| Formula | Case | Method | Remark | Result |
|---|---|---|---|---|
| the reaction CF2O* → CF2* + O* on Rh(100) | - | harmonic transition-state theory on r²SCAN+rVV10//rev-vdW-DF2 | the same calculation in rev-vdW-DF2 missed its lab check on barriers | log10 of the forward rate constant in s⁻¹ (200 °C) 2.7; log10 of the forward rate constant in s⁻¹ (300 °C) 4.5; log10 of the forward rate constant in s⁻¹ (400 °C) 5.8; log10 of the backward rate constant in s⁻¹ (300 °C, per site at unit coverages) 2.5; log10 of the reaction probability per collision from the gas (300 °C) -3.2 |
| reaction AlH3(N(CH3)3)* → AlH3* + N(CH3)3* on Al-terminated Al3Ta(110) precovered with 17.2 Al per nm² | periodic surface cell of 1.4 square nanometres | harmonic transition-state theory on RPBE//rev-vdW-DF2 | may be too fast, as any rise to the separated fragments isn't counted | log10 of the forward rate constant in s⁻¹ (200 °C) 5.9; log10 of the forward rate constant in s⁻¹ (300 °C) 7.2; log10 of the forward rate constant in s⁻¹ (400 °C) 8.1; log10 of the reaction probability per collision from the gas (300 °C) -10.8 |
| surface step CH2C(O)CHC(CH2)O* + O* → CH2C(O)CHC(CH)O* + OH* on the (100) face of iridium | - | harmonic transition-state theory on rev-vdW-DF2 | this method missed its lab check on barriers | log10 of the forward rate constant in s⁻¹ (200 °C, per site at unit coverages) 2.5; log10 of the forward rate constant in s⁻¹ (300 °C, per site at unit coverages) 4.3; log10 of the forward rate constant in s⁻¹ (400 °C, per site at unit coverages) 5.6; log10 of the backward rate constant in s⁻¹ (300 °C, per site at unit coverages) 3.3 |
| transfer of one hydrogen atom from CH3CH(CH3)OH* to the surface, leaving CH3C(CH3)OH*, on Mo(110) initially covered with 2.3 EtCp groups/nm² | periodic surface cell of 1.75 square nanometres | harmonic transition-state theory on optB88-vdW//rev-vdW-DF2 | the same calculation in rev-vdW-DF2 missed its lab check on clean surfaces' barriers; may be too fast, as any rise to the separated fragments isn't counted | log10 of the forward rate constant in s⁻¹ (200 °C) 0.1; log10 of the forward rate constant in s⁻¹ (300 °C) 2.3; log10 of the forward rate constant in s⁻¹ (400 °C) 3.8; log10 of the reaction probability per collision from the gas (300 °C, if the layer doesn't block it) -8.9 |
| reaction Cu(acac)2* → Cu(acac)* + acac* on Al-terminated θ-CuAl2(001) | acac: acetylacetonate | harmonic transition-state theory on RPBE//rev-vdW-DF2 | the surface itself rearranges; the saddle has no imaginary mode on a rigid slab; it probably has a faster way to split; an earlier saddle may be higher | log10 of the forward rate constant in s⁻¹ (200 °C) 10.0; log10 of the forward rate constant in s⁻¹ (300 °C) 10.5; log10 of the forward rate constant in s⁻¹ (400 °C) 10.9 |
| the reaction tmeda* → CH3N(CH3)CH2CHN(CH3)CH3* + H* on Co/Si-terminated CoSi2(110) | tmeda: tetramethylethylenediamine | harmonic transition-state theory on r²SCAN+rVV10//rev-vdW-DF2 | the same calculation in rev-vdW-DF2 missed its lab check on barriers | log10 of the forward rate constant in s⁻¹ (200 °C) 6.2; log10 of the forward rate constant in s⁻¹ (300 °C) 7.6; log10 of the forward rate constant in s⁻¹ (400 °C) 8.7; log10 of the backward rate constant in s⁻¹ (300 °C, per site at unit coverages) 2.3; log10 of the reaction probability per collision from the gas (300 °C) 0.0 |
| reaction Ru(EtCp)(dmpd)* + O* → Ru(EtCp)* + CH3C(CH2)CHC(CH3)CH2O* on Ru(0001) precovered with 7.5 O per nm² | 1.59 nm² cell, dmpd: 2,4-dimethylpentadienyl | harmonic transition-state theory on rev-vdW-DF2 | this method missed its lab check on clean surfaces' barriers; the barrier may be too low, as DFT didn't follow the whole path; the path may rise further; only an estimate, as no saddle converged; may be too fast, as any rise to the separated fragments isn't counted | log10 of the forward rate constant in s⁻¹ (200 °C, per site at unit coverages) -17.9; log10 of the forward rate constant in s⁻¹ (300 °C, per site at unit coverages) -12.2; log10 of the forward rate constant in s⁻¹ (400 °C, per site at unit coverages) -8.2 |
| reaction Ni(tmeda)Cl2* → Ni(CH3N(CH3)CH2CHN(CH3)CH3)Cl2* + H* on Ni/Si-terminated NiSi(010) (axes b < a < c) | tmeda: tetramethylethylenediamine | harmonic transition-state theory on r²SCAN+rVV10//rev-vdW-DF2 | the same calculation in rev-vdW-DF2 missed its lab check on barriers; the surface itself rearranges; may be bound too weakly, as this method favours another spin; the path may rise further; a lower path, on which other bonds change too, may exist; it probably has a faster way to split; only an estimate, as no saddle converged; further bonds break past the saddle | log10 of the forward rate constant in s⁻¹ (200 °C) -2.4; log10 of the forward rate constant in s⁻¹ (300 °C) 0.3; log10 of the forward rate constant in s⁻¹ (400 °C) 2.2; log10 of the backward rate constant in s⁻¹ (300 °C, per site at unit coverages) -4.6; log10 of the reaction probability per collision from the gas (300 °C) 0.0 |
| decomposition Mo(PF3)5* → Mo(PF3)4* + PF3* on MoSi2(110) (tetragonal, Mo/Si-terminated) | - | harmonic transition-state theory on optB88-vdW//rev-vdW-DF2 | the same calculation in rev-vdW-DF2 missed its lab check on barriers; only an estimate, as no saddle converged | log10 of the forward rate constant in s⁻¹ (200 °C) 11.0; log10 of the forward rate constant in s⁻¹ (300 °C) 11.2; log10 of the forward rate constant in s⁻¹ (400 °C) 11.4; log10 of the backward rate constant in s⁻¹ (300 °C, per site at unit coverages) -6.5 |
| dissociation of adsorbed AlHF into AlH* and F* on Al-terminated NiAl(100) | - | harmonic transition-state theory on rev-vdW-DF2 | this method missed its lab check on barriers | log10 of the forward rate constant in s⁻¹ (200 °C) 7.5; log10 of the forward rate constant in s⁻¹ (300 °C) 8.3; log10 of the forward rate constant in s⁻¹ (400 °C) 8.8; log10 of the backward rate constant in s⁻¹ (300 °C, per site at unit coverages) 5.6 |
| the reaction HfHF* → HfH* + F* on Hf/N-terminated HfN(100) | - | harmonic transition-state theory on RPBE//rev-vdW-DF2 | - | log10 of the forward rate constant in s⁻¹ (200 °C) -3.3; log10 of the forward rate constant in s⁻¹ (300 °C) -0.5; log10 of the forward rate constant in s⁻¹ (400 °C) 1.5; log10 of the backward rate constant in s⁻¹ (300 °C, per site at unit coverages) 5.1 |
| elementary step AlH(CH3)2* → Al(CH3)2* + H* on Al3Sc(111) (Al/Sc termination, CH3 precoverage 8.6 nm⁻²) | periodic surface cell of 1.16 square nanometres | harmonic transition-state theory on rev-vdW-DF2 | this method missed its lab check on clean surfaces' barriers | log10 of the forward rate constant in s⁻¹ (200 °C) 2.1; log10 of the forward rate constant in s⁻¹ (300 °C) 3.8; log10 of the forward rate constant in s⁻¹ (400 °C) 4.9; log10 of the backward rate constant in s⁻¹ (300 °C, per site at unit coverages) 5.0; log10 of the reaction probability per collision from the gas (300 °C, if the layer doesn't block it) -8.4 |
| reaction AlCpI2* → AlI2* + (Cp)* on Al/Ir-terminated IrAl(110) | - | harmonic transition-state theory on RPBE//rev-vdW-DF2 | an adsorbate's ring lies on the surface, and has nearly left its metal; further bonds break past the saddle | log10 of the forward rate constant in s⁻¹ (200 °C) 5.9; log10 of the forward rate constant in s⁻¹ (300 °C) 7.2; log10 of the forward rate constant in s⁻¹ (400 °C) 8.1 |
| surface step Al(CH3CH(CH2)CH3)* + H* → Al* + CH3CH(CH3)CH3* on the Al-terminated Ni2Al3(10-11) surface | - | harmonic transition-state theory on r²SCAN+rVV10//rev-vdW-DF2 | the same calculation in rev-vdW-DF2 missed its lab check on barriers | log10 of the forward rate constant in s⁻¹ (200 °C, per site at unit coverages) -7.2; log10 of the forward rate constant in s⁻¹ (300 °C, per site at unit coverages) -3.7; log10 of the forward rate constant in s⁻¹ (400 °C, per site at unit coverages) -1.2; log10 of the backward rate constant in s⁻¹ (300 °C, per site at unit coverages) -1.5 |